reaction CuCl* → Cu* + Cl* on Al/Cu-terminated θ-CuAl2(101) by rev-vdW-DF2 (remark: this method puts whole depositions too far uphill) -> reaction energy at infinite separation of the adsorbed species -0.16 eV
a-Ga-Zn-O (cation ratio Ga:Zn = 1:1), Zn atom (bonded to 4 O; to 5 O without the defect; 2.14 Å from the defect) at an O vacancy (charge 0; the missing O was bonded to 1 Ga and 2 Zn; nearest metals Ga at 1.5 Å, Zn at 1.8 Å, Zn at 2.1 Å, Ga at 2.8 Å and Ga at 3.3 Å) by LAK on r²SCAN geometries (remark: such values missed their lab check; a learned potential made the glass) -> C_Q (e²qQ/h) of ⁶⁷Zn 12.1 MHz